First-principles data

We ran r2SCAN+rVV10 on KLi₈Ba₁₅Sc₈Si₁₆ in P1 and found that its magnetic moment is 0.00 μB per atom. We ran r²SCAN on Be₃TaN₃ in P6̄m2 and found that its density is 7.50 g/cm³, its energy above competing phases is 35 meV/atom and its cohesive energy is 6.02 eV/atom. When Cd₃I₅ in C2/m is calculated with r2SCANh, the magnetic moment is 0.00 μB per atom. We ran DD-RSH-CAM with spin-orbit coupling on BaCu₂TeSe in Pnma and found that its calculated band gap is 1.37 eV. When Ba₄SnO₆ in R3̄c (put: acceptor, on: cation, density: 19, kelvin: 700, level: hse06-edges) is calculated with py-sc-fermi, on r2SCAN's energies with HSE06's band edges, the log10 of the free holes per cm³ at 700 K is 13.1 and the Fermi level at 700 K, above the valence-band top is 1.00 eV. When CaHfN₂ in P4/nmm is calculated with HSE06, the complexity factor of the holes in HSE06 is 1.0, the hole mass in HSE06, in the lightest direction is 0.56 mₑ, the hole mass in HSE06, in the heaviest direction is 1.64 mₑ, the least vertical distance from the holes' band to the next, near its edge, in HSE06 is 0.16 eV, the assured complexity factor of the holes in HSE06 is 1.0 and the assured density-of-states mass of the holes in HSE06 is 0.74 mₑ. When Bi5SbO8(NO3)4 in P2 is calculated with optB86b-vdW, the magnetic moment is 0.00 μB per atom. We ran the study of a defect (r2SCAN+rVV10, against HSE06's band edges) on Sb at the Te position in Li₂InGaTe₂Se₂ in C2 and found that its defect's formation energy in mid-gap, under the growth that favours it is 1.17 eV. We ran HSE06 on Mn₃MoO₆ in R3 and found that its calculated band gap is 2.25 eV. We ran r²SCAN on Cs₃CoFeWN₄ in P1̄ and found that its calculated band gap is 0.62 eV. When LaTh₂ON₃ in R3̄m is calculated with r2SCAN+rVV10, the shear modulus is 53 GPa and the Young's modulus is 141 GPa. We ran r²SCAN on the (0 0 1) face of PtCd in Pmma and found that its surface energy is 1.04 J/m². When Cs₂Rh₂Cu₄As₅ in I4/mmm is calculated with r²SCAN, the shear modulus is 25 GPa and the Young's modulus is 63 GPa. When H in an interstitial position in InGaTe₂ in P6₃mc is calculated with r2SCAN+rVV10, against HSE06's band edges (remark: relaxed again to a c axis 6% shorter than its try's), the defect's donor level, below the conduction-band bottom is 0.77 eV and the formation energy of interstitial H⁺ at the valence-band top is 1.71 eV. When Ti₈Si₁₆O₄₇Se in P1 is calculated with r2SCANh, the formation energy is -3.06 eV per atom. We ran r²SCAN on Hf₄PtC₃ in P6₃/mmc (rich: C) and found that its surface energy of the lowest termination of the easiest face at the C-rich limit is 1.76 J/m². We ran r²SCAN on Lu₂Zr₁₁C₁₂ in P3̄ and found that its formation energy is -0.92 eV per atom. When CrSiTe3 in R-3 is calculated with r2SCAN+rVV10, the formation energy is -0.33 eV per atom. We ran vdW-DF3-opt2 on boron trisulfide (B₂S₃) in Cm and found that its density is 2.23 g/cm³ and its energy above competing phases is 73 meV/atom. When B2S3 (phase not stated) is measured, the density is 1.93 g/cm³. We ran r2SCAN+rVV10 on the (0 0 1) face of CsCoGaRuO₆ in C222₁ and found that its surface energy is 0.41 J/m². We ran r²SCAN on Nd6ScMg22 in R3m and found that its density is 3.19 g/cm³, its energy above competing phases is 45 meV/atom and its states at Fermi level is 0.68 per eV per atom. When NaCaMg4Cr4Si5O20(AsO4) in I-4c2 is calculated with r2SCAN+U, the volume is 10.2 Å³ per atom. When anglesite (PbSO4) in Pnma is calculated with r²SCAN, the magnetic moment is 0.00 μB per atom. When the (1 0 3̄) face of MgTiGe₃O₉ in P1̄ is calculated with r²SCAN, the surface energy is 1.00 J/m².